We ran rigid-ion Morse (force field) on MgZn3O4 (P-43m) and found that its bulk modulus is 143 GPa.
When Be5Zr (P6/mmm, No. 191) is calculated with r²SCAN, the bulk modulus is 129 GPa.
When ordered HgS0.5Se0.5 (P3m1, No. 156) is calculated with PBEsol, the bulk modulus is 55 GPa.
When HfW2CrN2 (P4mm, No. 99) is calculated with LDA, the bulk modulus is 335 GPa.
When CdHgSeTe (P3m1, No. 156) is calculated with PET-MAD-S 1.6 (machine-learned potential), the bulk modulus is 42 GPa.
When SiGe (Pmma) is calculated with LDA, the bulk modulus is 85 GPa.
We ran SevenNet-0 (machine-learned potential) on Pt3Ni5Si4 (P3m1, No. 156) and found that its bulk modulus is 131 GPa.
When In3GaAsP3 (Pm) is calculated with PBEsol, the bulk modulus is 67 GPa.
We ran PBE on ordered Ta0.5Nb0.5N (P-6m2, No. 187) and found that its bulk modulus is 327 GPa.
We ran LDA on ordered In0.75Ga0.25P (P-43m, No. 215) and found that its bulk modulus is 75 GPa.
We ran PET-OMAD-S (machine-learned potential) on BaPbGe2 (C2/m, No. 12) and found that its bulk modulus is 37 GPa.
We ran PET-MAD-S 1.6 (machine-learned potential) on Zn6SeS2Te3 (P31m, No. 157) and found that its bulk modulus is 56 GPa.
We ran MACE-MPA-0 (machine-learned potential) on BaAu2PbO4 (C2/m, No. 12) and found that its bulk modulus is 46 GPa.
We ran SevenNet-l3i5 (machine-learned potential) on ZnGe2O5 (Cmcm, No. 63) and found that its bulk modulus is 166 GPa.
When Ba2CaPbO (P4/mmm, No. 123) is calculated with PBEsol, the bulk modulus is 43 GPa.
When NaLiS3 (Cmc2_1, No. 36) is calculated with MACE-MPA-0 (machine-learned potential), the bulk modulus is 20 GPa.
When CoCu2 (C2/m, No. 12) is calculated with PET-OMat-S (machine-learned potential), the bulk modulus is 156 GPa.
When PbZnSe2 (R3m, No. 160) is calculated with PET-MAD-S 1.6+D3(BJ) (machine-learned potential), the bulk modulus is 24 GPa.
We ran PET-OMat-S (machine-learned potential) on SiGe2C5 (I-42m, No. 121) and found that its bulk modulus is 222 GPa.
We ran r²SCAN on rock-salt indium monotelluride and found that its bulk modulus is 46 GPa. When it is measured, the bulk modulus is 69.7 GPa (6-coordinate).
We ran PET-MAD-S 1.6 (machine-learned potential) on InGa2Al3P5N (Cm, No. 8) and found that its bulk modulus is 86 GPa.
We ran PET-OMat-S (machine-learned potential) on Ti2BC (P2_1/m, No. 11) and found that its bulk modulus is 203 GPa.
When Mg4Ni3 (C2/m, No. 12) is calculated with MACE-MPA-0 (machine-learned potential), the bulk modulus is 68 GPa.
We ran PBE on NaCuCl2 (P3m1, No. 156) and found that its bulk modulus is 27 GPa.
When ordered Si0.625Ge0.375 (P-43m, No. 215) is calculated with Tersoff (force field), the bulk modulus is 89 GPa.
We ran PBE on HfNbC2 (P-6m2, No. 187) and found that its bulk modulus is 263 GPa.
We ran PET-MAD-S 1.6 (machine-learned potential) on CuInSe2 (copper indium diselenide) (P3m1, No. 156) and found that its bulk modulus is 55 GPa. Measurements on CuInSe2 (chalcopyrite, I-42d) find a bulk modulus of 53.6 GPa.
When LaYGeI2 (R3m, No. 160) is calculated with LDA, the bulk modulus is 28 GPa.
We ran PBE on cubic spinel cadmium indate and found that its bulk modulus is 126 GPa.
We ran SevenNet-l3i5 (machine-learned potential) on Li4AgCuSb2 (R3m, No. 160) and found that its bulk modulus is 48 GPa.
When LaSc (P4/mmm, No. 123) is calculated with PBEsol, the bulk modulus is 39 GPa.
We ran MACE-MPA-0 (machine-learned potential) on Fe5PtNi4 (Pmmm, No. 47) and found that its bulk modulus is 184 GPa.